Computed values

## WC-type niobium mononitride
DFT-PBEsol results
DOS near EF (about ±0.2 eV): 0.118 states/eV per atom
shear modulus (VRH average): 228.3 GPa
Young's modulus (Voigt–Reuss–Hill average): 559.2 GPa
elastic constant C11: 604.1 GPa
elastic constant C12: 222.6 GPa
elastic constant C13: 148.4 GPa
expt.: NbN (phase not stated): shear modulus = 156 GPa (isotropic average); NbN (ε, hexagonal, P63/mmc): Young's modulus = 480 GPa